We ran HSE06 hybrid DFT on a two-dimensional (2D) nanosheet of Ta3CrTe4Se4 (remark: not the ground state) and found that its net spin moment is 0.2 Bohr magnetons per atom.
When the orthorhombic Co2PtAl(110) surface (No. 47) (8.5 Å thick layer) is calculated with revPBE, the net spin moment is 0.8 Bohr magnetons per atom.
When tetragonal FeF2 (No. 136) is calculated with DFT (PBE) (remark: not the ground state), the net spin moment is 1.3 Bohr magnetons per atom. Measurements on FeF2 (amorphous) find a saturation moment per atom of 1.3 μB (film, approximate; saturated at high field, below 21 K, magnetization).
When a two-dimensional (2D) nanosheet of CdI2-type CoO2 (number of layers: 2) is calculated with LDA+U, the net spin moment is 0.3 Bohr magnetons per atom.
When the tetragonal CoRhAl2(110) surface (No. 123) (6.2 Å thick layer) is calculated with DFT (PBE), the net spin moment is 0.1 Bohr magnetons per atom.
When the ThCr2Si2-type SrCo2P2(101) surface (3.5 Å thick layer) is calculated with DFT (PBE), the net spin moment is 0.3 Bohr magnetons per atom.
When tetragonal MnFeNi6 (No. 123) is calculated with LDA (VWN), the net spin moment is 1.1 Bohr magnetons per atom.
We ran DFT (PBEsol) on orthorhombic WNbVMoO10 (No. 25) and found that its net spin moment is 0.0 Bohr magnetons per atom.